DFT results

Calculations on Li3IrO4 (Cmmm) with SevenNet-l3i5 (machine-learned potential) (remark: not the ground state) yield a bulk elastic modulus of 102 GPa.
With DFT-PBEsol, we obtain for tetragonal GaAl₂As₂Sb (I4̄m2) a bulk elastic modulus of 64 GPa.
With EAM (force field), we obtain for orthorhombic CoPdNi₄ (Cmmm) a bulk elastic modulus of 169 GPa.
Calculations on BaSrPd2Si2Ge4 (Amm2) with DFT-PBEsol yield a bulk elastic modulus of 86 GPa.
With DFT-HSE06, we obtain for tetragonal IrCuZnAl (I4̄m2) a bulk elastic modulus of 169 GPa.
With MACE-MPA-0 (machine-learned potential), we obtain for Ga2Al2BN5 (Imm2) a bulk elastic modulus of 203 GPa.
Calculations on tetragonal Ga₅P₃Sb₂ (I4̄m2) with DFT-PBEsol yield a bulk elastic modulus of 69 GPa.
With HSE06+D3(BJ), we obtain for tetragonal Si₃GeS₈ (I4̄2m) a bulk elastic modulus of 39 GPa.
With PET-MAD-S 1.6+D3(BJ) (machine-learned potential), we obtain for trigonal ZnAt₂ (P3̄m1) a bulk elastic modulus of 24 GPa.
Calculations on orthorhombic Pb₃SnS₂Se₂ (Cmmm) with DFT (LDA) yield a bulk elastic modulus of 62 GPa.
Calculations on orthorhombic HfTaWMo (Pmmm) with PET-MAD-S 1.6 (machine-learned potential) yield a bulk elastic modulus of 170 GPa.
With SevenNet-l3i5 (machine-learned potential), we obtain for monoclinic Pb₂Sn₃HgS₆ (Cm) a bulk elastic modulus of 29 GPa.
Calculations on orthorhombic Ga₃AlAs₂Sb₂ (Pmm2) with optPBE-vdW yield a bulk elastic modulus of 50 GPa.
With DFT-PBEsol, we obtain for orthorhombic HfRhPt (Imm2) a bulk elastic modulus of 211 GPa.
With PET-OMAD-S (machine-learned potential), we obtain for monoclinic VAs₂ (C2/m) a bulk elastic modulus of 125 GPa.
With DFT-HSE06, we obtain for tetragonal KGaSiS₄ (I4̄) a bulk elastic modulus of 27 GPa.
With PET-OMat-S (machine-learned potential), we obtain for Al3GaSb3P (R3m) a bulk elastic modulus of 54 GPa.
With DFT-PBEsol, we obtain for cubic Mg₃Au₄Sn (Im3̄m) a bulk elastic modulus of 94 GPa.
Calculations on rhombohedral TiTaCN (R3̄m) with DFT-PBEsol yield a bulk elastic modulus of 303 GPa.
With DFT-PBEsol, we obtain for tetragonal CaLuS₂ (P4/mmm) a bulk elastic modulus of 87 GPa.
With optB88-vdW, we obtain for Sr4PoS3 (Pm-3m) a bulk elastic modulus of 44 GPa.
Calculations on hexagonal NbCoAg (P6₃/mmc) with MACE-MPA-0 (machine-learned potential) yield a bulk elastic modulus of 171 GPa.
Calculations on C11b FeAl₂ with DFT-r2SCAN yield a bulk elastic modulus of 165 GPa.
Calculations on tetragonal Zr₄Nb₄SiGe₃ (I4mm) with DFT-PBEsol yield a bulk elastic modulus of 158 GPa.